We ran mBEEF on Cr substituting for Nb in TaNbMo6 [P4/mmm] (1 in 4) (remark: doubtful: it includes the strain energy of another functional's geometry) and found that its substitution energy E_sub is 1.0 eV.